First-principles data

[ωB97X-D3(BJ)] the gas-phase protolysis SiI2(CH3)2 + HI → SiI3CH3 + CH4: activation entropy at 298 K and 1 bar (from separated reactants, singlet path) = -146.1 J/(mol K), zero-point contribution to the activation enthalpy (from separated reactants, singlet path) = 7.0 kJ/mol
[ωB97X-D3(BJ)] gas-phase protolysis MoCp2Cl2 + HI → MoCp2ClI + HCl (remark: spin-contaminated): activation entropy at 298 K and 1 bar (from separated reactants, singlet path) = -141.8 J/(mol K), zero-point contribution to the activation enthalpy (from separated reactants, singlet path) = 3.2 kJ/mol
[ωB97X-D3(BJ)] the gas-phase silylation Co(EtCp)2 + SiH4 → Co(EtCp)(SiH3) + EtCpH, EtCpH: 1-ethylcyclopentadiene: activation entropy at 298 K and 1 bar (from separated reactants, quartet path) = -117.4 J/(mol K), zero-point contribution to the activation enthalpy (from separated reactants, quartet path) = -4.0 kJ/mol
[ωB97X-D3(BJ)] gas-phase reaction Si(OCH₃)₄ + CH₃SH → Si(OCH₃)₃(SCH₃) + CH₃OH: activation entropy at 298 K and 1 bar (from separated reactants, singlet path) = -186.9 J/(mol K), zero-point contribution to the activation enthalpy (from separated reactants, singlet path) = 4.9 kJ/mol
[ωB97X-D3(BJ)] gas-phase silylation MoHCp(CO)3 + Si2H6 → Mo(SiH3)Cp(CO)3 + SiH4: activation entropy at 298 K and 1 bar (from separated reactants, singlet path) = -177.5 J/(mol K), zero-point contribution to the activation enthalpy (from separated reactants, singlet path) = 4.8 kJ/mol
[ωB97X-D3(BJ)] ligand redistribution HfHF₃(g) + SiH₄(g) → HfH₂F₂(g) + SiH₃F(g): activation entropy at 298 K and 1 bar (from separated reactants, singlet path) = -145.5 J/(mol K), zero-point contribution to the activation enthalpy (from separated reactants, singlet path) = 9.9 kJ/mol
[ωB97X-D3(BJ)] homogeneous gas-phase silylation step NbI₅ + SiH₂Cl₂ → Nb(SiHCl₂)I₄ + HI: activation entropy at 298 K and 1 bar (from separated reactants, singlet path) = -185.2 J/(mol K), zero-point contribution to the activation enthalpy (from separated reactants, singlet path) = -2.8 kJ/mol
[ωB97X-D3(BJ)] gas-phase reaction Si(CH₃)₂(NH₂)₂ + NH₃ → Si(CH₃)(NH₂)₃ + CH₄: activation entropy at 298 K and 1 bar (from separated reactants, singlet path) = -169.3 J/(mol K), zero-point contribution to the activation enthalpy (from separated reactants, singlet path) = 1.3 kJ/mol
[ωB97X-D3(BJ)] gas-phase reaction InCl₃ + CH₃SH → In(CH₃S)Cl₂ + HCl: activation entropy at 298 K and 1 bar (from separated reactants, singlet path) = -157.4 J/(mol K), zero-point contribution to the activation enthalpy (from separated reactants, singlet path) = -3.0 kJ/mol
[ωB97X-D3(BJ)] gas-phase NH₃ activation by Ru(CH₂CHCH₂)₂ through oxidative addition to yield RuH(CH₂CHCH₂)₂(NH₂): activation entropy at 298 K and 1 bar (from separated reactants, singlet path) = -161.3 J/(mol K), zero-point contribution to the activation enthalpy (from separated reactants, singlet path) = 4.3 kJ/mol
[ωB97X-D3(BJ)] ligand redistribution HfH(CH₃O)₃(g) + SiH₄(g) → HfH₂(CH₃O)₂(g) + SiH₃OCH₃(g): activation entropy at 298 K and 1 bar (from separated reactants, singlet path) = -149.2 J/(mol K), zero-point contribution to the activation enthalpy (from separated reactants, singlet path) = 10.3 kJ/mol
[ωB97X-D3(BJ)] gas-phase reaction ZrCl₄ + CH₃SH → Zr(CH₃S)Cl₃ + HCl: activation entropy at 298 K and 1 bar (from separated reactants, singlet path) = -141.3 J/(mol K), zero-point contribution to the activation enthalpy (from separated reactants, singlet path) = -3.7 kJ/mol